Formula & Theory & Remark & Result \\
\hline
gas-phase reaction [WO2Cl2]2 → 2 WO2Cl2 & ωB97M(2)//PBE0-D3(BJ) & not checked against measurements & ΔH$_{diss}$(298 K) 48.8 kJ mol⁻¹ \\
gas-phase reaction [InEt]2 → 2 InEt & CCSD(T)//PBE0-D3(BJ) & - & ΔH$_{diss}$(298 K) 37.4 kJ mol⁻¹ \\
gas-phase reaction [GaH2(NEtMe)]2 → 2 GaH2(NEtMe) & PBE0-D3(BJ) & not checked against measurements & ΔH$_{diss}$(298 K) 186.1 kJ mol⁻¹; ΔS(298 K, 1 bar) for the reaction 220 J/(mol K) \\
gas-phase reaction [BMe2Br]2 → 2 BMe2Br & r2SCAN-D4//PBE0-D3(BJ) & not checked against measurements; the dimer is a loose pair & ΔH$_{diss}$(298 K) 12.6 kJ mol⁻¹ \\
gas-phase reaction [RhCl(CO)2]2 → 2 RhCl(CO)2 & PBE0-D3(BJ) & not checked against measurements & ΔH$_{diss}$(298 K) 234.1 kJ mol⁻¹; ΔS(298 K, 1 bar) for the reaction 206 J/(mol K) \\
gas-phase reaction [AlMe2I]2 → 2 AlMe2I & ωB97M(2)//PBE0-D3(BJ) & - & ΔH$_{diss}$(298 K) 109.6 kJ mol⁻¹ \\
gas-phase reaction [ZnCl(NEt2)]2 → 2 ZnCl(NEt2) & ωB97M(2)//PBE0-D3(BJ) & not checked against measurements & ΔH$_{diss}$(298 K) 173.3 kJ mol⁻¹ \\
gas-phase reaction [Mg(nPr)2]2 → 2 Mg(nPr)2 & PBE0-D3(BJ) & not checked against measurements & ΔH$_{diss}$(298 K) 124.3 kJ mol⁻¹; ΔS(298 K, 1 bar) for the reaction 201 J/(mol K) \\
gas-phase reaction [GeCl2]2 → 2 GeCl2 & PBE0-D3(BJ) & not checked against measurements & ΔH$_{diss}$(298 K) 78.4 kJ mol⁻¹; ΔS(298 K, 1 bar) for the reaction 163 J/(mol K) \\
the gas-phase reaction [In(NH2)3]2 → 2 In(NH2)3 & r2SCAN-D4//PBE0-D3(BJ) & not checked against measurements & ΔH$_{diss}$(298 K) 192.8 kJ mol⁻¹ \\
the gas-phase reaction [B(NEt2)3]2 → 2 B(NEt2)3 & ωB97M(2)//PBE0-D3(BJ) & not checked against measurements; the dimer is a loose pair & ΔH$_{diss}$(298 K) 28.1 kJ mol⁻¹ \\
gas-phase reaction [AlH2(OMe)]2 → 2 AlH2(OMe) & ωB97M(2)//PBE0-D3(BJ) & not checked against measurements & ΔH$_{diss}$(298 K) 242.2 kJ mol⁻¹ \\
gas-phase reaction [Mo(NMe2)5]2 → 2 Mo(NMe2)5 & PBE0-D3(BJ) & not checked against measurements; a ground state's spin is unsure; the dimer is a loose pair & ΔH$_{diss}$(298 K) 32.2 kJ mol⁻¹; ΔS(298 K, 1 bar) for the reaction 199 J/(mol K) \\
gas-phase reaction [BaEt2]2 → 2 BaEt2 & ωB97M-V//PBE0-D3(BJ) & not checked against measurements & ΔH$_{diss}$(298 K) 216.0 kJ mol⁻¹; ΔG$_{rxn}$ at 298 K and 1 bar 153 kJ mol⁻¹; ΔG$_{rxn}$ at 500 K and 1 bar 112 kJ mol⁻¹; ΔG$_{rxn}$ at 700 K and 1 bar 72 kJ mol⁻¹ \\